DFT results

Compound & Space group & System & Theory & Result \\
\hline
Ga2SnSi3O11 & P1 & on the lattice of Al2SnSi3O11 & r²SCAN+D3(BJ) & mean distance to the closest neighbouring atom 1.681 Å; average Ga-site bond length (5 nearest neighbors) 1.920 Å \\
In2GaTe2S & No. 99 & - & LDA & heat of formation -0.1 eV atom⁻¹ \\
Hf2PdAs4 & No. 115 & - & r2SCAN & density of states within about 0.2 eV of the Fermi energy 0.342 states/eV per atom \\
Ti4RhCu & No. 65 & on the lattice of Hf4RhCu & PBEsol & optical reflectance for 589 nm light 60.84 %; n at 589 nm 2.226; absorption index k at 589 nm 3.511; n at 193 nm 0.894; absorption index k at 193 nm 1.740 \\